Computed values

BiScSe3 (space group R3m, rhombohedral) by r2SCAN+rVV10 and r2SCAN => maximum longitudinal piezoelectric coefficient e_33* 0.96 C m⁻², largest longitudinal piezoelectric charge coefficient 13.9 pC/N, maximum shear piezoelectric coefficient d 23.8 pC/N, hydrostatic piezoelectric strain coefficient (magnitude) 17.4 pC/N, maximum longitudinal piezoelectric voltage coefficient g_33* 119 mV m/N, maximum thickness-mode electromechanical coupling coefficient k_t² 9.0 %
CaTeO3 (calcium tellurite) (space group P21, monoclinic) by r2SCAN meta-GGA => maximum longitudinal piezoelectric coefficient e_33* 0.15 C m⁻², largest longitudinal piezoelectric charge coefficient 5.0 pC/N, maximum shear piezoelectric coefficient d 10.2 pC/N, hydrostatic piezoelectric strain coefficient (magnitude) 0.1 pC/N, maximum longitudinal piezoelectric voltage coefficient g_33* 60.5 mV m/N, maximum thickness-mode electromechanical coupling coefficient k_t² 0.6 %
GeF2 (germanium difluoride) (space group P212121, orthorhombic) by r2SCAN+rVV10 and r2SCAN => maximum longitudinal piezoelectric coefficient e_33* 0.39 C m⁻², largest longitudinal piezoelectric charge coefficient 13.8 pC/N, maximum shear piezoelectric coefficient d 32.6 pC/N, hydrostatic piezoelectric strain coefficient (magnitude) 0.0 pC/N, maximum longitudinal piezoelectric voltage coefficient g_33* 84.4 mV m/N, maximum thickness-mode electromechanical coupling coefficient k_t² 2.9 %
ordered CuGa0.5Al0.5Te2 (space group I-4, tetragonal) by r2SCAN+rVV10 and r2SCAN => maximum longitudinal piezoelectric coefficient e_33* 0.07 C m⁻², largest longitudinal piezoelectric charge coefficient 1.0 pC/N, maximum shear piezoelectric coefficient d 1.8 pC/N, hydrostatic piezoelectric strain coefficient (magnitude) 0.0 pC/N, maximum longitudinal piezoelectric voltage coefficient g_33* 9.3 mV m/N, maximum thickness-mode electromechanical coupling coefficient k_t² 0.0 %
NiGaCr4S8 (space group F-43m, cubic) by r2SCAN and PBEsol+U => maximum longitudinal piezoelectric coefficient e_33* 0.04 C m⁻², largest longitudinal piezoelectric charge coefficient 0.4 pC/N, maximum shear piezoelectric coefficient d 0.6 pC/N, hydrostatic piezoelectric strain coefficient (magnitude) 0.0 pC/N, maximum longitudinal piezoelectric voltage coefficient g_33* 3.2 mV m/N, maximum thickness-mode electromechanical coupling coefficient k_t² 0.0 %
Dy3TaO7 (space group C2221, orthorhombic) by r2SCAN meta-GGA => maximum longitudinal piezoelectric coefficient e_33* 0.14 C m⁻², largest longitudinal piezoelectric charge coefficient 0.8 pC/N, maximum shear piezoelectric coefficient d 3.4 pC/N, hydrostatic piezoelectric strain coefficient (magnitude) 0.0 pC/N, maximum longitudinal piezoelectric voltage coefficient g_33* 4.2 mV m/N, maximum thickness-mode electromechanical coupling coefficient k_t² 0.0 %
SrCaV2O6 (space group Pmc21) by PBEsol+U => maximum longitudinal piezoelectric coefficient e_33* 1.25 C m⁻², largest longitudinal piezoelectric charge coefficient 4.7 pC/N, maximum shear piezoelectric coefficient d 5.3 pC/N, hydrostatic piezoelectric strain coefficient (magnitude) 3.4 pC/N, maximum longitudinal piezoelectric voltage coefficient g_33* 7.6 mV m/N, maximum thickness-mode electromechanical coupling coefficient k_t² 0.8 %
Ag2MnGeSe4 (space group Pmn21, orthorhombic) by r2SCAN+rVV10 and PBEsol+U => maximum longitudinal piezoelectric coefficient e_33* 0.28 C m⁻², largest longitudinal piezoelectric charge coefficient 6.8 pC/N, maximum shear piezoelectric coefficient d 12.7 pC/N, hydrostatic piezoelectric strain coefficient (magnitude) 0.3 pC/N, maximum longitudinal piezoelectric voltage coefficient g_33* 64.5 mV m/N, maximum thickness-mode electromechanical coupling coefficient k_t² 0.9 %
PbReO4Cl (space group Pmn21, orthorhombic) by r2SCAN meta-GGA => maximum longitudinal piezoelectric coefficient e_33* 1.61 C m⁻², largest longitudinal piezoelectric charge coefficient 60.4 pC/N, maximum shear piezoelectric coefficient d 49.9 pC/N, hydrostatic piezoelectric strain coefficient (magnitude) 61.0 pC/N, maximum longitudinal piezoelectric voltage coefficient g_33* 283 mV m/N, maximum thickness-mode electromechanical coupling coefficient k_t² 45.5 %
MgCdSe2 (space group P-4m2) by r2SCAN+rVV10 and r2SCAN => maximum longitudinal piezoelectric coefficient e_33* 0.27 C m⁻², largest longitudinal piezoelectric charge coefficient 5.8 pC/N, maximum shear piezoelectric coefficient d 10.7 pC/N, hydrostatic piezoelectric strain coefficient (magnitude) 0.0 pC/N, maximum longitudinal piezoelectric voltage coefficient g_33* 79.7 mV m/N, maximum thickness-mode electromechanical coupling coefficient k_t² 1.2 %
åkermanite (dicalcium magnesium disilicate) by r2SCAN meta-GGA => maximum longitudinal piezoelectric coefficient e_33* 0.05 C m⁻², largest longitudinal piezoelectric charge coefficient 1.5 pC/N, maximum shear piezoelectric coefficient d 5.2 pC/N, hydrostatic piezoelectric strain coefficient (magnitude) 0.0 pC/N, maximum longitudinal piezoelectric voltage coefficient g_33* 15.9 mV m/N, maximum thickness-mode electromechanical coupling coefficient k_t² 0.0 %
ordered Sr0.5Ca0.5HfO3 (space group Pmc21, orthorhombic) by r2SCAN meta-GGA => maximum longitudinal piezoelectric coefficient e_33* 0.22 C m⁻², largest longitudinal piezoelectric charge coefficient 1.0 pC/N, maximum shear piezoelectric coefficient d 2.5 pC/N, hydrostatic piezoelectric strain coefficient (magnitude) 0.1 pC/N, maximum longitudinal piezoelectric voltage coefficient g_33* 3.6 mV m/N, maximum thickness-mode electromechanical coupling coefficient k_t² 0.1 %
La2YB10O19 (space group C2, monoclinic) by DFT (PBEsol) => maximum longitudinal piezoelectric coefficient e_33* 0.37 C m⁻², largest longitudinal piezoelectric charge coefficient 2.2 pC/N, maximum shear piezoelectric coefficient d 4.9 pC/N, hydrostatic piezoelectric strain coefficient (magnitude) 1.2 pC/N, maximum longitudinal piezoelectric voltage coefficient g_33* 26.4 mV m/N, maximum thickness-mode electromechanical coupling coefficient k_t² 0.7 %
CaHf(SO4)3 (space group R3c, rhombohedral) by r2SCAN meta-GGA => maximum longitudinal piezoelectric coefficient e_33* 0.13 C m⁻², hydrostatic piezoelectric strain coefficient (magnitude) 1.0 pC/N, maximum thickness-mode electromechanical coupling coefficient k_t² 0.3 %, maximum thickness-shear electromechanical coupling coefficient k² 0.4 %, maximum effective transverse piezoelectric stress constant of a clamped thin film 0.10 C m⁻², (e_31,f²/ε)_max 0.17 GPa
In3PS3 (space group Pmn21, orthorhombic) by r2SCAN+rVV10 and r2SCAN => maximum longitudinal piezoelectric coefficient e_33* 0.32 C m⁻², largest longitudinal piezoelectric charge coefficient 8.5 pC/N, maximum shear piezoelectric coefficient d 19.8 pC/N, hydrostatic piezoelectric strain coefficient (magnitude) 0.3 pC/N, maximum longitudinal piezoelectric voltage coefficient g_33* 98.9 mV m/N, maximum thickness-mode electromechanical coupling coefficient k_t² 2.0 %
ZrGeTe4 (space group Cmc21) by r2SCAN+rVV10 and r2SCAN => maximum longitudinal piezoelectric coefficient e_33* 0.33 C m⁻², largest longitudinal piezoelectric charge coefficient 8.2 pC/N, maximum shear piezoelectric coefficient d 12.8 pC/N, hydrostatic piezoelectric strain coefficient (magnitude) 6.9 pC/N, maximum longitudinal piezoelectric voltage coefficient g_33* 67.2 mV m/N, maximum thickness-mode electromechanical coupling coefficient k_t² 1.9 %